Calculated properties

formula	space group	case	theory	remark	result
KMnF3	-	(100) film, about 9 Å thick, with Br for the outermost F	HSE06 hybrid DFT	-	conduction band minimum below the vacuum level 3.0 eV
Al₄Ag₃CuO₈	R-3m, No. 166	-	DFT-LDA	doubtful: it includes the strain energy of another functional's geometry	E_form -2.3 eV per atom